Simulation summary

## zinc-blende CdTe (F-43m)
PBEsol (partly with r2SCAN force constants) + 3- and 4-phonon and isotope scattering results
remark: not checked against measurements
mean inverse phonon lifetime at 0.5 THz and 300 K: 6.3 ns⁻¹
mean inverse phonon lifetime at 1 THz and 300 K: 75 ns⁻¹
mean inverse phonon lifetime at 1.5 THz and 300 K: 160 ns⁻¹

## alpha-Ga2O3
r2SCAN + 3- and 4-phonon and isotope scattering results
remark: not checked against measurements
mean inverse phonon lifetime at 1.5 THz and 300 K: 38 ns⁻¹
mean inverse phonon lifetime at 2 THz and 300 K: 71 ns⁻¹
mean inverse phonon lifetime at 3 THz and 300 K: 180 ns⁻¹
mean inverse phonon lifetime at 4 THz and 300 K: 370 ns⁻¹
mean inverse phonon lifetime at 6 THz and 300 K: 420 ns⁻¹
mean inverse phonon lifetime at 8 THz and 300 K: 850 ns⁻¹